Computed values

1. ruthenium (space group P63/mmc, no. 194), free-standing 0.94 nm thick (10-10) film, 8 atomic layers, both faces Ru-terminated and cut 0.78 Å above the next layer: r²SCAN (remark: magnetic here, unlike the bulk, perhaps spuriously; functionals differ widely on its moments) largest atomic magnetic moment 0.37 μB, lowest atomic magnetic moment (negative if opposed to the largest) -0.04 μB, net sum of the atomic magnetic moments (per 8-atom cell) 0.88 μB
2. Rh (space group Fm-3m), free-standing 0.43 nm diameter [100] nanowire, 4 atoms per repeat: r²SCAN (remark: magnetic here, unlike the bulk, perhaps spuriously) largest atomic magnetic moment 1.45 μB, net sum of the atomic magnetic moments (per 4-atom cell) 5.80 μB
3. RuAl (space group Pm-3m), free-standing 1.05 nm thick (110) film, 5 atomic layers, with 7.9 F atoms/nm² adsorbed in an ordered layer on the top face: RPBE on rescaled r2SCAN geometries (remark: functionals differ widely on its moments) largest atomic magnetic moment 0.00 μB
4. cobalt (space group P63/mmc, no. 194), free-standing 0.85 nm diameter [0001] nanowire, 22 atoms per repeat: RPBE on rescaled PBEsol geometries largest atomic magnetic moment 1.94 μB, lowest atomic magnetic moment (negative if opposed to the largest) 1.70 μB, net sum of the atomic magnetic moments (per 22-atom cell) 40.24 μB
5. silicon (space group Fd-3m, no. 227), cleavage through a sheet of As on Si sites in the (111) plane, 1.95 As per nm² or 1 per 4 primitive cells of the plane, neutral cell, cut between atomic planes 2.36 Å apart: r²SCAN largest atomic magnetic moment (at a rigid opening of 0.9 Å) 0.18 μB, largest atomic magnetic moment (at a rigid opening of 1.4 Å) 0.23 μB, largest atomic magnetic moment (at a rigid opening of 2.2 Å) 0.26 μB, largest atomic magnetic moment (rigidly separated, far apart) 0.26 μB
6. cobalt monosilicide (space group P213, no. 198), free-standing 0.51 nm thick (111) film, 8 atomic layers, unlike faces with the top one Co-terminated and cut 0.71 Å above the next Si layer: r²SCAN (remark: a lower magnetic state may have been missed; magnetic here, unlike the bulk, perhaps spuriously; functionals differ widely on its moments) largest atomic magnetic moment 1.13 μB, lowest atomic magnetic moment (negative if opposed to the largest) -0.59 μB, net sum of the atomic magnetic moments (per 16-atom cell) 6.24 μB
7. Ta (space group Im-3m), free-standing 0.49 nm diameter [111] nanowire, 3 atoms per repeat: RPBE on rescaled r2SCAN geometries (remark: functionals differ widely on its moments) largest atomic magnetic moment 0.13 μB, lowest atomic magnetic moment (negative if opposed to the largest) 0.04 μB, net sum of the atomic magnetic moments (per 3-atom cell) 0.21 μB
8. tantalum nitride (space group P-6m2, no. 187), free-standing 0.75 nm diameter [2-1-10] nanowire, 12 atoms per repeat, as Ta6N6: RPBE on rescaled r2SCAN geometries (remark: functionals differ widely on its moments) largest atomic magnetic moment 0.66 μB, lowest atomic magnetic moment (negative if opposed to the largest) -0.04 μB, net sum of the atomic magnetic moments (per 12-atom cell) 0.81 μB
9. titanium aluminide (space group P4/mmm, no. 123), free-standing 0.92 nm thick (111) film, indices of the four-atom cell, 4 atomic layers: RPBE on rescaled r2SCAN geometries (remark: functionals differ widely on its moments) largest atomic magnetic moment 0.97 μB, lowest atomic magnetic moment (negative if opposed to the largest) -0.01 μB, net sum of the atomic magnetic moments (per 8-atom cell) 2.36 μB
10. tantalum arsenide (space group I41md, no. 109), free-standing 1.76 nm thick (001) film, 12 atomic layers, unlike faces with the top one Ta-terminated: r²SCAN (remark: magnetic here, unlike the bulk, perhaps spuriously) largest atomic magnetic moment 0.82 μB, lowest atomic magnetic moment (negative if opposed to the largest) -0.03 μB, net sum of the atomic magnetic moments (per 12-atom cell) 0.87 μB
11. tungsten carbide (space group P-6m2, no. 187), free-standing 0.65 nm diameter [10-10] nanowire, 16 atoms per repeat, as W8C8: r²SCAN (remark: magnetic here, unlike the bulk, perhaps spuriously; functionals differ widely on its moments) largest atomic magnetic moment 0.18 μB, lowest atomic magnetic moment (negative if opposed to the largest) -0.18 μB, net sum of the atomic magnetic moments (per 16-atom cell) 0.00 μB
12. niobium (space group Im-3m, no. 229), free-standing 1.09 nm diameter [110] nanowire, 24 atoms per repeat: PBEsol on rescaled r2SCAN geometries (remark: functionals differ widely on its moments) largest atomic magnetic moment 0.00 μB